Simulation summary

Cu2HgSiSeS3 in Pmn21 | r2SCANh (remark: without LO-TO splitting) | top optical phonon 520 cm⁻¹